Simulation summary

HSE06 run on LaYO₃ (111) surface in #73, terminated by 2 O, with O beneath, from the bulk band edges finished: ionization potential = 6.21 eV
r2SCAN run on NdGa₂ (0001) surface in #191, Nd-terminated, with 2 Ga beneath finished: work function = 3.41 eV
HSE06 run on schafarzikite-type MnSb₂O₄ (110) surface, O-terminated, with Sb and O beneath, from the bulk band edges finished: ionization potential = 6.29 eV
r2SCAN+rVV10 with HSE06 band edges run on Zn₂TeSe in #8, F substituting for Se, Wyckoff site 2a, x = 0.18, y = 0, z = 0.05 finished: transition level above valence band (+1/-1) = 1.30 eV, transition level below conduction band (+1/-1) = 0.80 eV